DFT results

Task: estimate the r2SCAN meta-GGA result for NaLa5Te8 in I-4.
Answer: heat of formation -1.82 eV per atom

Q: What does Meep, on r2SCAN give for La6PrTe8 in Fm-3m?
A: The wire-grid polarizer extinction ratio at 365 nm is 9.7 dB and the wire grid polarizer transmission (365 nm) is 79 %.

Task: estimate the r2SCAN meta-GGA result for a (0 1 1) slab of VO2(M1).
Answer: E_vac − EF 5.76 eV
In the lab, VO2 (P21/c) shows a work function of 4.81 eV.

Task: estimate the r2SCAN+rVV10 result for the Ag5Te3 (1 1 1) surface in I4/mcm, No. 140 (remark: perhaps lowered by a distortion).
Answer: surface energy γ 0.34 J m-2

Task: estimate the r2SCAN meta-GGA result for Na2CN2 in C2/m.
Answer: modulus of elasticity in shear 24 GPa and Young's modulus E 62 GPa

Task: estimate the r2SCAN meta-GGA result for the MnSr2SbO6 (1 1 2) surface in I4/m, No. 87.
Answer: surface energy γ 1.26 J m-2

Task: estimate the r2SCAN+U result for BaV10O17 in C2/c (remark: the magnetic order is undecided).
Answer: magnetic moment per atom 0.36 Bohr magnetons per atom

Task: estimate the AMSET without the carriers' screening of phonons (r2SCAN's bands fitted to HSE06's, with spin-orbit coupling) result for chalcopyrite SnMgP2 (temperature: 900, bands: hse06, carriers: electrons, doping: 19).
Answer: Seebeck coefficient calculated with AMSET at 900 K and an electron concentration of 10¹⁹ cm⁻³ -339 uV/K, AMSET power factor at 900 K and optimal electron doping 38.0 μW/(cm K²), maximum n-type power factor along the best axis at 900 K (AMSET) 44.7 μW/(cm K²), ratio of the maximum n-type power factor along the best axis to the worst-axis power factor at the same carrier concentration (AMSET, 900 K) 1.8 and peak n-type ZT at 900 K with an assumed lattice thermal conductivity 0.92